Simulation summary

Within AM05, tetragonal TaAu3 (P4/mmm) is found to have a theoretical band gap of 0.00 eV.